{"compound": "RuNi2Y4I2", "space_group": "P-3m1", "method": "r2SCAN+rVV10", "ħω_p (largest principal component) [eV]": 2.62, "ratio of the second-smallest to the smallest plasma frequency": 2.0}
{"compound": "Mo6AgSe8 Chevrel phase", "method": "r2SCAN+rVV10", "ħω_p (largest principal component) [eV]": 1.48, "plasma frequency anisotropy (ω_p,max − ω_p,min) [eV]": 0.02}
{"compound": "Be5Pt2Ir2", "space_group": "I4/mmm", "method": "r2SCAN+rVV10", "ħω_p (largest principal component) [eV]": 6.68, "plasma frequency anisotropy (ω_p,max − ω_p,min) [eV]": 3.64}
{"compound": "CoNbTe2", "space_group": "Cmce", "method": "r2SCAN+rVV10", "ħω_p (largest principal component) [eV]": 2.09, "plasma frequency anisotropy (ω_p,max − ω_p,min) [eV]": 1.37}
{"compound": "Ga4Ti2Y", "space_group": "I4/mmm", "method": "r2SCAN+rVV10", "ħω_p (largest principal component) [eV]": 3.03, "plasma frequency anisotropy (ω_p,max − ω_p,min) [eV]": 0.47}
{"compound": "CaHg5TlF", "space_group": "P4/nmm", "method": "r2SCAN+rVV10", "ħω_p (largest principal component) [eV]": 5.63, "plasma frequency anisotropy (ω_p,max − ω_p,min) [eV]": 4.71}
{"compound": "hafnium tritelluride", "space_group": "P21/m", "method": "r2SCAN+rVV10", "ħω_p (largest principal component) [eV]": 5.76, "mean in-plane plasma energy ħω_p [eV]": 4.39}
{"compound": "CoPdTe4", "space_group": "C2/m", "method": "r2SCAN+rVV10", "ħω_p (largest principal component) [eV]": 4.76}